When polar orthorhombic (Pca21) Hf0.5Zr0.5O2 with Mg on 3.12% of the cation sites and compensating vacancies on 1.56% of the O sites (stress-free, one quasi-random Zr16Hf15MgO63 cell, single domain, axis 1 the long one and 3 along the polarization as counted from fluorite) is calculated with LDA (remark: not checked against measurements), the elastic modulus C11 is 394 GPa, the elastic modulus C22 is 394 GPa, the elastic modulus C33 is 388 GPa, the elastic modulus C23 is 135 GPa, the elastic modulus C13 is 129 GPa and the elastic modulus C12 is 161 GPa.
When SiMe2Cl2 adsorbed on TiN(111), with a full layer of NH in the places of the next N (coverage 1.08 per nm², intact) is calculated with r²SCAN+rVV10 (remark: an idealized termination), the total Bader charge summed over the adsorbate atoms, net of nuclear charge is -0.01 e and the ΔΦ_ads is 0.62 eV.